First-principles data

| crystal | case | method | remark | result |
|---|---|---|---|---|
| MoF5_ads + Si_ads → MoF4_ads + SiF_ads on the tetragonal MoSi2(110) surface terminated by both Mo and Si | - | RPBE//rev-vdW-DF2 | this method puts whole depositions too far uphill | reaction energy for separately adsorbed reactants and products -0.86 eV |
| (110) CuCl surface | ligand transfer Cl* + HI → I* + HCl, which hands I to a top Cu atom (originally bonded to 3 Cl), surface area of 1.60 nm² per cell | RPBE//r²SCAN+rVV10 | not checked against measurements; the whole slab distorted, so it may not be the real surface | adsorption energy E_ads prior to reaction, with negative values for exothermic adsorption 0.11 eV; energy of the separated products relative to the separated reactants -0.34 eV; energy change from the separated reactants to the products as adsorbed, desorption not included 0.26 eV; net reaction energy including product desorption, relative to the separated reactants, for the lowest-energy surface form found -0.48 eV |